Relaxed structures from a DFT study of the gas-phase ligand exchange ScBr3 + TiCl4 → ScBr2Cl + TiBrCl3

They can include metastable forms and fragments. Learned potentials proposed many of the starting structures.

The products' complex (3 Br, 4 Cl, 1 Sc and 1 Ti atoms, singlet), relaxed in ωB97X-D3(BJ):
9
pbc="F F F"
Sc -1.674 -0.802 0.723
Br -3.648 -0.158 1.949
Br -1.387 -3.127 0.153
Br 1.835 -1.146 -1.58
Ti 1.262 0.774 -0.493
Cl 1.331 2.43 -1.889
Cl 0.367 0.113 1.666
Cl 3.072 1.277 0.594
Cl -1.158 0.639 -1.123

An intermediate (3 Br, 4 Cl, 1 Sc and 1 Ti atoms, singlet), relaxed in ωB97X-D3(BJ):
9
pbc="F F F"
Sc -1.784 -0.664 -0.717
Br -0.344 -1.177 1.358
Br -4.126 -0.506 -0.168
Br -1.109 -2.122 -2.513
Ti 1.339 0.582 0.632
Cl -0.617 1.417 -0.753
Cl 1.571 2.647 1.226
Cl 2.399 0.116 -1.172
Cl 2.672 -0.293 2.106
